Simulation summary

When SiF2 on the mixed cobalt/silicon-terminated CoSi (100) surface is calculated with rev-vdW-DF2 (remark: this method missed its lab check on binding energies), the adsorption Gibbs free energy ΔG_ads(T, p) at T = 200 °C and p = 10 Pa, harmonic approximation is -0.89 eV, the adsorption Gibbs free energy ΔG_ads(T, p) at T = 300 °C and p = 10 Pa, harmonic approximation is -0.65 eV and the adsorption Gibbs free energy ΔG_ads(T, p) at T = 400 °C and p = 10 Pa, harmonic approximation is -0.41 eV.
When Mo(PhEt)2 adsorbed on Mo(321) (PhEt: ethylbenzene) is calculated with r2SCAN+rVV10//rev-vdW-DF2 (remark: the same calculation in rev-vdW-DF2 missed its lab check on binding energies), the adsorption Gibbs free energy ΔG_ads(T, p) at T = 200 °C and p = 10 Pa, harmonic approximation is -5.12 eV, the adsorption Gibbs free energy ΔG_ads(T, p) at T = 300 °C and p = 10 Pa, harmonic approximation is -4.83 eV and the adsorption Gibbs free energy ΔG_ads(T, p) at T = 400 °C and p = 10 Pa, harmonic approximation is -4.55 eV.
When Rh(C2H4)2(acac)* on Rh(111) (acac: acetylacetonate) is calculated with optB88-vdW//rev-vdW-DF2 (remark: the same calculation in rev-vdW-DF2 missed its lab check on binding energies), the adsorption Gibbs free energy ΔG_ads(T, p) at T = 200 °C and p = 10 Pa, harmonic approximation is -0.95 eV, the adsorption Gibbs free energy ΔG_ads(T, p) at T = 300 °C and p = 10 Pa, harmonic approximation is -0.62 eV and the adsorption Gibbs free energy ΔG_ads(T, p) at T = 400 °C and p = 10 Pa, harmonic approximation is -0.30 eV.
We ran optB88-vdW//rev-vdW-DF2 on SiHBr3 on Si-terminated C54-TiSi2(111) (remark: the same calculation in rev-vdW-DF2 missed its lab check on binding energies; some starts fell apart, so it may be short-lived) and found that its adsorption Gibbs free energy ΔG_ads(T, p) at T = 200 °C and p = 10 Pa, harmonic approximation is 0.71 eV, its adsorption Gibbs free energy ΔG_ads(T, p) at T = 300 °C and p = 10 Pa, harmonic approximation is 0.97 eV and its adsorption Gibbs free energy ΔG_ads(T, p) at T = 400 °C and p = 10 Pa, harmonic approximation is 1.22 eV.